C<sub>8</sub>H<sub>12</sub>ClCu [P-1] | r2SCAN+rVV10 shifted to the HSE06 gap | refractive index at 589 nm (at 45° from a) 1.62 | refractive index at 589 nm (another way at 45° from a) 1.76 | refractive index at 589 nm (at 16° from b) 1.79
Br<sub>2</sub>S<sub>2</sub>Y [P-1] | r2SCAN+rVV10 | nearest neighbours (S–S) 1.99 Å | nearest neighbours (Y–Br) 2.78 Å
BiCa<sub>2</sub>Cl<sub>8</sub>K [P2/m] | r2SCAN+rVV10 | electron effective mass 1.10 electron masses
Y2GaSn [P21/m] | DFT (r2SCAN) | formation energy -0.83 eV per atom